Task: estimate the RPBE//rev-vdW-DF2 result for the elementary step N2O* → N2* + O* on the Rh(111) surface precovered by 2.5 Me-amd nm⁻² (1.57 nm² cell, Me-amd: N,N'-dimethylacetamidinate) (remark: the clean surface's cell may differ in width).
Answer: TS energy shift, covered minus clean surface, gas-referenced -0.10 eV